First-principles data

Compound	Symmetry	Case	Method	Remark	Result
monocalcium aluminate	P21/m	tin incorporated on the aluminum sublattice (Sn_Al) (site 1 of 2), substituted fraction x = 1/8	LDA	-	total spin magnetic moment of the cell 0.967 Bohr magnetons; largest local spin magnetic moment μ_spin 0.559 Bohr magnetons
trivanadium heptoxide	Pmmn	neutral vanadium vacancy (Vac_V) (8-fold site), supercell of 40 atoms	vdW-DF	-	total spin magnetic moment of the cell 1 Bohr magnetons; largest local spin magnetic moment μ_spin 0.822 Bohr magnetons
ilmenite-type cadmium metastannate	-	copper incorporated on the tin sublattice (Cu_Sn), substituted fraction x = 1/8	GGA-PBEsol	-	total spin magnetic moment of the cell 1 Bohr magnetons; largest local spin magnetic moment μ_spin 0.441 Bohr magnetons
Ir2RhCoAl4	R-3m	Ge substituting for Al (next to 6 Al, 3 Co, 4 Ir and 1 Rh), 1 in 16	HSE	doubtful	total spin magnetic moment of the cell 5.392 Bohr magnetons
CuAlF6	R-3	neutral copper vacancy (V_Cu), supercell of 32 atoms	PBEsol+SOC	-	total spin magnetic moment of the cell 8.988 Bohr magnetons; largest local spin magnetic moment μ_spin 1.104 Bohr magnetons; magnitude of the largest atomic orbital magnetic moment 0.102 Bohr magnetons
InNbO3	-	neutral niobium vacancy (V_Nb) in a sheet, supercell of 30 atoms	GGA-PBEsol	-	total spin magnetic moment of the cell 1 Bohr magnetons
CaTlBr3	-	In substituting for Ca in a sheet, 1 in 6	r²SCAN	-	total spin magnetic moment of the cell 1 Bohr magnetons; largest local spin magnetic moment μ_spin 0.386 Bohr magnetons
Rb2NaInI4	P2/m	Zn substituting for In, 1 in 4	r²SCAN+D4	-	total spin magnetic moment of the cell 1 Bohr magnetons; largest local spin magnetic moment μ_spin 0.553 Bohr magnetons
rock-salt tin selenide	Fm-3m	niobium incorporated on the tin sublattice (Nb_Sn), substituted fraction x = 1/16	r²SCAN	-	total spin magnetic moment of the cell 3 Bohr magnetons; largest local spin magnetic moment μ_spin 2.134 Bohr magnetons
RbLaTl2I6	R3	lead incorporated on the thallium sublattice (Pb_Tl) (site 1 of 2), substituted fraction x = 1/6	r²SCAN	-	total spin magnetic moment of the cell 1 Bohr magnetons; largest local spin magnetic moment μ_spin 0.363 Bohr magnetons
alpha-bismuth ferrite	-	boron incorporated on the iron sublattice (B_Fe), substituted fraction x = 1/8	LDA+U	-	total spin magnetic moment of the cell 5.001 Bohr magnetons; largest local spin magnetic moment μ_spin 4.133 Bohr magnetons
Hg2Zn2S3Se	Pm	neutral Zn vacancy (next to 3 S and 1 Se), 32-atom cell	r²SCAN	doubtful	total spin magnetic moment of the cell 0.146 Bohr magnetons; largest local spin magnetic moment μ_spin 0.054 Bohr magnetons
Sr3NbFe2O9	P-3m1	neutral iron vacancy (V_Fe), supercell of 45 atoms	HSE	-	total spin magnetic moment of the cell 19 Bohr magnetons; largest local spin magnetic moment μ_spin 4.049 Bohr magnetons
UAsS	P4/nmm	neutral arsenic vacancy (V_As), supercell of 24 atoms	LDA	doubtful	total spin magnetic moment of the cell 16.54 Bohr magnetons
Cu2CrS4	-	Fe substituting for Cu in a sheet, 1 in 8	GGA-PBEsol	-	total spin magnetic moment of the cell 3 Bohr magnetons; largest local spin magnetic moment μ_spin 2.312 Bohr magnetons
Mg2InCr3S8	R-3m	zinc incorporated on the chromium sublattice (Zn_Cr), substituted fraction x = 1/6	LDA	not the ground state	total spin magnetic moment of the cell 14 Bohr magnetons; largest local spin magnetic moment μ_spin 3.237 Bohr magnetons
Ta2NbVO10	Amm2	neutral oxygen vacancy (Vac_O) (site 2 of 6), supercell of 28 atoms	r²SCAN	-	total spin magnetic moment of the cell 2 Bohr magnetons; largest local spin magnetic moment μ_spin 0.778 Bohr magnetons
MoVTe4	P-3m1	aluminum incorporated on the vanadium sublattice (Al_V), substituted fraction x = 1/6	rVV10	doubtful: the moment doesn't fit the electron count, so bands are partly filled on this k-mesh	total spin magnetic moment of the cell 5.132 Bohr magnetons; largest local spin magnetic moment μ_spin 1.139 Bohr magnetons
spinel zinc gallate	Fd-3m	sodium incorporated on the zinc sublattice (Na_Zn), substituted fraction x = 1/8	GGA-PBEsol	-	total spin magnetic moment of the cell 0.954 Bohr magnetons; largest local spin magnetic moment μ_spin 0.061 Bohr magnetons
FeSi-type RuSi	P213	Ir substituting for Ru, 12.5% Ir	r²SCAN	-	total spin magnetic moment of the cell 1 Bohr magnetons; largest local spin magnetic moment μ_spin 0.150 Bohr magnetons
copper(II) tantalate	Imm2	silver incorporated on the copper sublattice (Ag_Cu), substituted fraction x = 1/4	r²SCAN+rVV10	-	total spin magnetic moment of the cell 2 Bohr magnetons; largest local spin magnetic moment μ_spin 0.642 Bohr magnetons
Li4NbFe3O12	P2	manganese incorporated on the iron sublattice (Mn_Fe) (site 2 of 3), substituted fraction x = 1/6	r²SCAN+rVV10	not the ground state	total spin magnetic moment of the cell 19 Bohr magnetons; largest local spin magnetic moment μ_spin 2.563 Bohr magnetons
InGaAl4Sb6	Pm	neutral In vacancy, 48-atom cell	LDA	doubtful	total spin magnetic moment of the cell 0.000 Bohr magnetons; largest local spin magnetic moment μ_spin 0.000 Bohr magnetons
RbKNaSb	F-43m	neutral potassium vacancy (V_K), supercell of 32 atoms	EV93	doubtful	total spin magnetic moment of the cell 0.938 Bohr magnetons
ordered In0.75Al0.25As0.5Sb0.5	P1	neutral antimony vacancy (V_Sb) (next to 1 Al and 3 In), supercell of 32 atoms	GGA-PBEsol	doubtful	total spin magnetic moment of the cell 0.500 Bohr magnetons; largest local spin magnetic moment μ_spin 0.072 Bohr magnetons
K2MgC2O6	R-3m	boron incorporated on the carbon sublattice (B_C), substituted fraction x = 1/8	TASK	-	total spin magnetic moment of the cell 0.998 Bohr magnetons; largest local spin magnetic moment μ_spin 0.254 Bohr magnetons
Ge2Si5	I-4m2	neutral germanium vacancy (V_Ge) (site 1 of 2), supercell of 70 atoms	GGA-PBEsol	doubtful	total spin magnetic moment of the cell 0.245 Bohr magnetons; largest local spin magnetic moment μ_spin 0.025 Bohr magnetons
Ba2LaNbO6	C2/m	tin incorporated on the niobium sublattice (Sn_Nb), with 25% tin	r²SCAN	-	total spin magnetic moment of the cell 1 Bohr magnetons; largest local spin magnetic moment μ_spin 0.111 Bohr magnetons
orthorhombic perovskite scandium aluminate	-	arsenic incorporated on the oxygen sublattice (As_O) (site 1 of 2), substituted fraction x = 1/24	r²SCAN+D3(BJ)-ATM	-	total spin magnetic moment of the cell 1 Bohr magnetons; largest local spin magnetic moment μ_spin 0.361 Bohr magnetons
ordered Ge1.5Si1.5N4	Cc	neutral germanium vacancy (V_Ge) (site 1 of 3), supercell of 28 atoms	r²SCAN	-	total spin magnetic moment of the cell 2 Bohr magnetons; largest local spin magnetic moment μ_spin 0.669 Bohr magnetons
Mg8O2AsS5	Cc	middle pair	PBEsol+SOC	-	total spin magnetic moment of the cell 1.991 Bohr magnetons; largest local spin magnetic moment μ_spin 0.321 Bohr magnetons; magnitude of the largest atomic orbital magnetic moment 0.031 Bohr magnetons
minium (red lead)	-	iridium incorporated on the lead sublattice (Ir_Pb) (6-fold site), substituted fraction x = 1/12	GGA-PBEsol	-	total spin magnetic moment of the cell 1 Bohr magnetons; largest local spin magnetic moment μ_spin 0.468 Bohr magnetons